With r²SCAN+rVV10, we obtain for the reaction Al* + 3 F* + en(g) → Al vacancy + AlF3(en)(g) (en = ethylenediamine) at a top Al atom (originally bonded to 6 F) on α-AlF₃(011̄2), six-coordinated site (1.92 nm² slab cell) (remark: not checked against measurements) an overall reaction energy per atom removed of 3.57 eV.
With RPBE//r²SCAN+rVV10, we obtain for the reaction Y* + 3 CF3COOH(g) → Y vacancy holding 3 H + Y(CF3COO)3(g) at a top Y atom (originally bonded to 5 O) on bare bixbyite Y₂O₃(111) surface (1.94 nm² slab cell) (remark: r2SCAN+rVV10 missed its lab check on which materials etch) an overall reaction energy per atom removed of -1.08 eV.
With HSE06-D3(BJ)//r²SCAN+rVV10, we obtain for the reaction In* + 3 F* + H2O(g) → In vacancy + InF2(OH)(g) + HF(g) at a top In atom (originally bonded to 3 O and 3 F) on fluorinated bixbyite In2O3(111), with 3.4 F per nm² (1.78 nm² cell) (remark: r2SCAN+rVV10 missed its lab check on which materials etch) an overall reaction energy per atom removed of 6.38 eV.
Calculations on the reaction Ti* + 4 F* + 3 Ga(NMe2)3(g) → Ti vacancy + TiF(NMe2)3(g) + 3 GaF(NMe2)2(g) at a top Ti atom (originally bonded to 4 O and 2 F) on fluorinated anatase TiO₂(101) (10.3 F nm⁻²) (1.16 nm² slab cell) with r²SCAN+rVV10 (remark: this method missed its lab check on which materials etch) yield an overall reaction energy per atom removed of 4.26 eV.
Calculations on the etch reaction LaF3(s) + Htfac(g) → LaF2(tfac)(g) + HF(g) (tfac = trifluoroacetylacetonate) of bulk LaF3 (P-3c1) with ωB97M-V//r²SCAN+rVV10 (remark: only r2SCAN+rVV10 has a lab check's verdict) yield an overall reaction energy per atom removed of 4.18 eV.
With HSE06-D3(BJ)//r²SCAN+rVV10, we obtain for the etch reaction GaF3(s) + 3 CH3SH(g) → Ga(SCH3)3(g) + 3 HF(g) of solid GaF₃ (R-3c) (remark: only r2SCAN+rVV10 has a lab check's verdict) an overall reaction energy per atom removed of 1.83 eV.
With RPBE//r²SCAN+rVV10, we obtain for the reaction Ni* + 2 F* + pyridine(g) → Ni vacancy + NiF2(py)(g) (py = pyridine) at a top Ni atom (originally bonded to 5 F) on NiF₂(110) slab (1.20 nm² slab cell) (remark: not checked against measurements) an overall reaction energy per atom removed of 1.73 eV.
With HSE06-D3(BJ)//r²SCAN+rVV10, we obtain for the reaction Zr* + 4 F* + 3 Hacnac(g) → Zr vacancy + ZrF(acnac)3(g) + 3 HF(g) (acnac = 4-iminopent-2-en-2-olate) at a top Zr atom (originally bonded to 6 F; already out on the surface, 6.4 Å from its lattice site) on fluorinated (1̄11) surface of monoclinic ZrO₂ with 18.0 F atoms per nm² (1.33 nm² cell of a rebuilt version of the surface) (remark: r2SCAN+rVV10 missed its lab check on which materials etch; the last uptake includes an O atom's return to its site; the surface has many rebuilt forms, and lower ones may exist; the surface is metastable, as it has a lower form) an overall reaction energy per atom removed of 2.87 eV.
With RPBE//r²SCAN+rVV10, we obtain for the reaction Cu* + 2 Cl* + PEt3(g) → Cu vacancy + CuCl2(PEt3)(g) at a top Cu atom (originally bonded to 4 Cl) on CuCl2(001) (1.67 nm² cell) (remark: not checked against measurements; a lower magnetic state may exist; its electronic state is in doubt) an overall reaction energy per atom removed of -0.16 eV.
With r²SCAN+rVV10, we obtain for the reaction La* + 3 Cl* + 2 H2(g) → La vacancy + LaH2Cl(g) + 2 HCl(g) at a top La atom (originally bonded to 8 Cl) on LaCl₃(101̄0) slab (1.96 nm² slab cell) (remark: this method missed its lab check on which materials etch) an overall reaction energy per atom removed of 9.93 eV.
Calculations on the etch reaction MnCl2(s) + CH3CN(g) → MnCl2(CH3CN)(g) of solid MnCl₂ (R-3m) with ωB97M-V//r²SCAN+rVV10 (remark: only r2SCAN+rVV10 has a lab check's verdict) yield an overall reaction energy per atom removed of 1.59 eV.
With rev-vdW-DF2//r²SCAN+rVV10, we obtain for the reaction Co* + 2 HCl(g) + CO(g) → Co vacancy holding 2 H + CoCl2(CO)(g) at a top Co atom (originally bonded to 5 O) on clean (100) surface of CoO (1.42 nm² slab cell) (remark: not checked against measurements; a structure isn't fully relaxed; another spin state is close in energy; its electronic state is in doubt) an overall reaction energy per atom removed of -1.74 eV.
With rev-vdW-DF2//r²SCAN+rVV10, we obtain for the reaction Ca* + 2 Htfac(g) → Ca vacancy holding 2 H + Ca(tfac)2(g) (tfac = trifluoroacetylacetonate) at a top Ca atom (originally bonded to 5 O) on bare CaO(100) (1.37 nm² cell) (remark: r2SCAN+rVV10 missed its lab check on which materials etch) an overall reaction energy per atom removed of -0.64 eV.
With ωB97M-V//r²SCAN+rVV10, we obtain for the reaction Sn* + 4 F* + 4 HNMe2(g) → Sn vacancy + Sn(NMe2)4(g) + 4 HF(g) at a top Sn atom (originally bonded to 6 F) on SnF₄(001) slab (1.65 nm² slab cell) (remark: r2SCAN+rVV10 missed its lab check on which materials etch) an overall reaction energy per atom removed of 6.43 eV.
With HSE06-D3(BJ)//r²SCAN+rVV10, we obtain for the reaction Al* + 3 F* + Si(CH3)3(OCH3)(g) → Al vacancy + AlF2(OCH3)(g) + SiF(CH3)3(g) at a top Al atom (originally bonded to 3 F and 3 O) on fluorinated alpha-Al₂O₃(0001), 10.2 F/nm² (1.37 nm² cell of a rebuilt version of the surface) (remark: r2SCAN+rVV10 missed its lab check on which materials etch; the surface has many rebuilt forms, and lower ones may exist) an overall reaction energy per atom removed of 4.51 eV.
With HSE06-D3(BJ)//r²SCAN+rVV10, we obtain for the etch reaction ZnF2(s) + DME(g) → ZnF2(DME)(g) (DME = 1,2-dimethoxyethane) of solid ZnF₂ (P42/mnm) (remark: only r2SCAN+rVV10 has a lab check's verdict) an overall reaction energy per atom removed of 1.55 eV.
Calculations on the reaction Y* + 3 F* + 2 Hhfac(g) → YF(hfac)2(g) + 2 HF(g) at the added Y atom (originally bonded to 6 F) on YF3(010) with one added YF3 unit (1.66 nm² cell) with ωB97M-V//r²SCAN+rVV10 (remark: r2SCAN+rVV10 missed its lab check on which materials etch) yield an overall reaction energy per atom removed of 1.94 eV.
Calculations on the etch reaction Fe(s) + 2 HCl(g) + TMEDA(g) → FeCl2(TMEDA)(g) + H2(g) (TMEDA = tetramethylethylenediamine) of bulk Fe (Im-3m) with rev-vdW-DF2//r²SCAN+rVV10 (remark: only r2SCAN+rVV10 has a lab check's verdict) yield an overall reaction energy per atom removed of -1.02 eV.
Calculations on the reaction Si* + 4 Hhfac(g) → Si vacancy holding 4 H + Si(hfac)4(g) at a top Si atom (originally bonded to 4 O) on a-SiO₂ with free OH at 1.4 per nm² (1.45 nm² slab cell) with RPBE//r²SCAN+rVV10 (remark: r2SCAN+rVV10 missed its lab check on which materials etch; a state may be metastable; another Si also takes a fifth neighbour, which the equation doesn't show; one patch of a glass that a learned potential made; the site is in a strained three-membered ring; the surface is metastable, as it has a lower form) yield an overall reaction energy per atom removed of 1.09 eV.
With rev-vdW-DF2//r²SCAN+rVV10, we obtain for the reaction Sc* + 3 F* + pyridine(g) → Sc vacancy + ScF3(py)(g) (py = pyridine) at a top Sc atom (originally bonded to 6 F) on ScF3(100) at its sixfold site (1.62 nm² cell) (remark: not checked against measurements; includes a rearrangement of the surface; the vacancy's form may be peculiar to r2SCAN+rVV10) an overall reaction energy per atom removed of 2.81 eV.
Calculations on the reaction Sn* + 4 F* + 3 C2H6(g) → Sn vacancy + SnF(C2H5)3(g) + 3 HF(g) at a top Sn atom (originally bonded to 5 O and 1 F) on fluorinated rutile SnO2(110), with 9.3 F per nm² (1.29 nm² cell) with ωB97M-V//r²SCAN+rVV10 (remark: r2SCAN+rVV10 missed its lab check on which materials etch; sensitive to the slab's thickness) yield an overall reaction energy per atom removed of 7.95 eV.
Calculations on the reaction Cd* + 2 F* + 2 CO(g) → Cd vacancy + CdF2(CO)2(g) at a top Cd atom (originally bonded to 7 F) on CdF₂(111) slab (1.50 nm² slab cell) with RPBE//r²SCAN+rVV10 (remark: not checked against measurements) yield an overall reaction energy per atom removed of 2.30 eV.
With RPBE//r²SCAN+rVV10, we obtain for the reaction Zr* + 4 F* + 3 Ga(NMe2)3(g) → Zr vacancy + ZrF(NMe2)3(g) + 3 GaF(NMe2)2(g) at a top Zr atom (originally bonded to 6 F) on ZrF₄ in the amorphous phase (1.39 nm² slab cell) (remark: r2SCAN+rVV10 missed its lab check on which materials etch; one site of one small amorphous model) an overall reaction energy per atom removed of 2.45 eV.
With ωB97M-V//r²SCAN+rVV10, we obtain for the reaction Cu* + I* + CH4(g) → Cu vacancy + Cu(CH3)(g) + HI(g) at a top Cu atom (originally bonded to 3 I) on CuI(110) slab (1.52 nm² slab cell) (remark: r2SCAN+rVV10 missed its lab check on which materials etch; includes a rearrangement of the surface; the vacancy's form may be peculiar to r2SCAN+rVV10) an overall reaction energy per atom removed of 5.94 eV.
With r²SCAN+rVV10, we obtain for the reaction Sr* + 2 F* + 2 HI(g) → Sr vacancy + SrI2(g) + 2 HF(g) at a top Sr atom (originally bonded to 7 F) on SrF₂(111) slab (1.29 nm² slab cell) (remark: this method missed its lab check on which materials etch) an overall reaction energy per atom removed of 6.00 eV.
With HSE06-D3(BJ)//r²SCAN+rVV10, we obtain for the reaction Hf* + 4 F* + Hacac(g) → Hf vacancy + HfF3(acac)(g) + HF(g) at a top Hf atom (originally bonded to 6 F) on HfF₄(1̄11) slab (1.78 nm² slab cell) (remark: r2SCAN+rVV10 missed its lab check on which materials etch) an overall reaction energy per atom removed of 2.50 eV.
With HSE06-D3(BJ)//r²SCAN+rVV10, we obtain for the reaction Co* + 2 F* + 2 HCl(g) → Co vacancy + CoCl2(g) + 2 HF(g) at a top Co atom (originally bonded to 5 F) on CoF2(110) (1.25 nm² cell) (remark: r2SCAN+rVV10 missed its lab check on which materials etch) an overall reaction energy per atom removed of 3.08 eV.
With rev-vdW-DF2//r²SCAN+rVV10, we obtain for the etch reaction MgF2(s) + C2H6(g) → MgF(C2H5)(g) + HF(g) of solid MgF₂ (P42/mnm) (remark: only r2SCAN+rVV10 has a lab check's verdict) an overall reaction energy per atom removed of 5.92 eV.
With ωB97M-V//r²SCAN+rVV10, we obtain for the reaction In* + 3 F* + 2 NMe3(g) → In vacancy + InF3(NMe3)2(g) at a top In atom (originally bonded to 6 F) on InF₃(011̄2) slab (1.17 nm² slab cell) (remark: not checked against measurements) an overall reaction energy per atom removed of 1.76 eV.
Calculations on the reaction Zr* + 4 F* + 3 CH3OH(g) → ZrF(OCH3)3(g) + 3 HF(g) at the added Zr atom (originally bonded to 6 F) on β-phase ZrF₄(100) with a single added ZrF₄ unit (1.54 nm² slab cell) with RPBE//r²SCAN+rVV10 (remark: r2SCAN+rVV10 missed its lab check on which materials etch) yield an overall reaction energy per atom removed of 1.29 eV.
Calculations on the reaction Hf* + 4 F* + 2 HCOOH(g) → Hf vacancy + HfF2(HCOO)2(g) + 2 HF(g) at a top Hf atom (originally bonded to 6 F) on HfOF₂ in the amorphous phase (1.39 nm² slab cell) with HSE06-D3(BJ)//r²SCAN+rVV10 (remark: r2SCAN+rVV10 missed its lab check on which materials etch; one site of one small amorphous model) yield an overall reaction energy per atom removed of 2.88 eV.
Calculations on the reaction Cu* + Cl* + H2(g) → Cu vacancy + CuH(g) + HCl(g) at a top Cu atom (originally bonded to 3 Cl) on CuCl(110) (1.60 nm² cell) with rev-vdW-DF2//r²SCAN+rVV10 (remark: r2SCAN+rVV10 missed its lab check on which materials etch; the whole slab distorted, so it may not be the real surface) yield an overall reaction energy per atom removed of 3.46 eV.